BEEF-vdW predicts that TaNb3 [Cmcm] has a DOS within ~0.2 eV of E_F of 1.529 states/eV per atom.